First-principles data

crystal	space group	functional	remark	result
trigonal Si2O3Cl2	P321, trigonal	optB86b-vdW	-	formation energy from the elements -2.32 eV/atom
zinc-doped GaSb with a dopant concentration of 10^19.51 cm⁻³, annealed at 400 °C after growth at 400 °C, an anion share of 0.65 and a hydrogen partial pressure of 10^−1 bar	-	HSE (33% exact exchange) with PBEsol spin-orbit shift	-	acceptor ionization energy 0.0106 eV
Ta4N5	I4/m	r2SCAN+rVV10	-	net magnetic moment μ 0.00 μB/atom
FeOCl-type zirconium nitride iodide	-	vdW-DF3-opt2	-	cell volume per atom 24.1 A^3/atom
tetragonal ThEu2O4Se	P4/mmm, tetragonal	r2SCAN	-	formation energy from the elements -3.27 eV/atom
CoNiSi	P-62m	r2SCAN	-	cell volume per atom 10.7 A^3/atom
tetragonal Ga2MgY2(0 0 1) slab	P4/mbm, tetragonal	r2SCAN	-	surface formation energy 1.41 J/m^2
niobium-doped WS2 with a dopant concentration of 10^19.5 cm⁻³, annealed at 425 °C after growth at 1000 °C, an anion share of 0.75 and a hydrogen partial pressure of 10^−3.5 bar	-	VASP (PBEsol)	hydrogen from H2 or its compound with the anion, whichever gives it the lower chemical potential	log10 of the hole concentration in cm⁻³ 18.99; μ − μ_sat -0.852 eV